First-principles data

Q: What does HSE06 give for CaMg5P4 (P-3m1)?
A: The formation energy is -0.91 eV per atom.